When ScF3 (scandium fluoride) in Pm-3m is calculated with HSE06 hybrid DFT (remark: doubtful), the hole eff. mass (directional harmonic avg.) is 3.276 m0.